Calculations on a surface Ir atom (bonded to 9 Ir, and to Al of the adsorbate; level with the adsorbate-free surface's top heavy atom) beside intact adsorbed AlMeCl2 on bare Ir(111) (coverage 0.98 per nm²) with r2SCAN+rVV10 yield a minimum Ir–Ir bond length of 2.65 Å, an Ir-Ir bond length (max) of 2.83 Å and an interatomic distance of the Ir-Al bond (substrate to adsorbate) of 2.44 Å.